Calculated properties

[DD-RSH-CAM] LiNbO3-type LiTaO3, Sn substituting for Ta: distance from the Sn atom to its nearest neighbour, O (charge +3) = 1.91 Å, displacement of the Sn atom from the lattice site (charge +3) = 0.31 Å, distance from the Sn atom to its nearest neighbour, O (charge 0) = 1.99 Å, displacement of the Sn atom from the lattice site (charge 0) = 0.17 Å, distance from the Sn atom to its nearest neighbour, O (charge -1) = 2.00 Å, displacement of the Sn atom from the lattice site (charge -1) = 0.05 Å
[r²SCAN] rhombohedral YOF [R-3m], Sn on Y's site: distance from the Sn atom to its nearest neighbour, O (charge +1) = 2.00 Å, displacement of the Sn atom from the lattice site (charge +1) = 0.15 Å
[HSE] tetragonal PbTiO3 [P4mm, no. 99], Sn substituting for Pb: distance from the Sn atom to its nearest neighbour, O (charge +2) = 2.15 Å, displacement of the Sn atom from the lattice site (charge +2) = 0.26 Å